First-principles data

r²SCAN ΔSCF on r²SCAN+rVV10 geometries gives a surface Co atom (bonded to 7 Si, and to Hf of the adsorbate; 0.6 Å below the adsorbate-free surface's top heavy atom; one of 3 alike) beside intact adsorbed Hf(NMe2)4 on bare CoSi2(111), ending in a Si-Co-Si trilayer (coverage 0.91 per nm²) (remark: its lab check passed, but had no case like this; its calibration, in a metal, may not carry over) a core-level Co 2p3/2 binding energy (from the Fermi level, calibrated to one measured line) of 778.37 eV.
r²SCAN ΔSCF on r²SCAN+rVV10 geometries predicts that a surface Co atom (bonded to 9 Co, and to Si and Cl of the adsorbate; 0.1 Å above the adsorbate-free surface's top heavy atom) beside reacted SiHCl3 (split into Cl2Si (on Co), H (on Co) and Cl (on Co)) on adsorbate-free Co (0001) facet (at a coverage of 1.19/nm²) (remark: its lab check passed, but had no case like this; its calibration, in a metal, may not carry over; other products may be lower; about the mean of a spin-split line) has a core-level Co 2p3/2 binding energy (from the Fermi level, calibrated to one measured line) of 778.30 eV.